LAK gives cubic perovskite LaAlO3 (remark: without LO-TO splitting) an ω_max(Γ) of 655 cm^-1.

DFT-LDA gives MoCoNi2 (space group F-43m) a density of states within about 0.2 eV of the Fermi energy of 1.246 states/eV per atom, a mean Fermi velocity ⟨vF⟩ of 1.921 10⁵ m/s and a largest on-site spin moment of 0.000 μ_B.

r²SCAN gives CuGaW2O8 (space group C2/c) (+1% (100) biaxial strain) a calculated min. direct gap of 1.000 eV.

PBEsol+U predicts that Pb2HfTiO6 (space group P4mm) has an electron effective mass m* of 0.32 m₀.